Simulation summary

We ran HSEsol on orthorhombic Ga2InPd3Rh3Zn3 in Cmm2, no. 35 and found that its volume is 14 Å³ per atom.
We ran DFT-PBEsol on tetragonal LuNOZn in P4/mmm, no. 123 and found that its volume is 12 Å³ per atom.
We ran MACE-MPA-0 (machine-learned potential) on monoclinic La2PdSn3 in Cm, no. 8 and found that its volume is 27 Å³ per atom.
When tetragonal AgCoCuTi in P4mm, no. 99 is calculated with r²SCAN+rVV10, the volume is 14 Å³ per atom.
When tetragonal CdMgS4Zn2 in P-42m, no. 111 is calculated with PET-OMAD-S (machine-learned potential), the volume is 21 Å³ per atom.
When cubic BiGa4Sb3 in P-43m, no. 215 is calculated with mBEEF, the volume is 30 Å³ per atom.
When ZnSbTe in Pmn21 is calculated with r²SCAN+SOC, the volume is 27 Å³ per atom.
We ran r²SCAN+D3(BJ)+SOC on trigonal HgMg2SSe2 in P3m1, no. 156 and found that its volume is 26 Å³ per atom.
When monoclinic GeSc in P2_1/m, no. 11 is calculated with DFT-r2SCAN, the volume is 19 Å³ per atom.
We ran DFT-PBEsol on orthorhombic BaCu2GeSe4 in I222, no. 23 and found that its volume is 25 Å³ per atom.
We ran PET-OMAD-S (machine-learned potential) on orthorhombic C4NbTaTi2 in Pmmm, no. 47 and found that its volume is 10 Å³ per atom.
We ran rVV10 on triclinic F5N2P in P1, no. 1 (at 1.5 gigapascals) (remark: doubtful) and found that its volume is 14 Å³ per atom.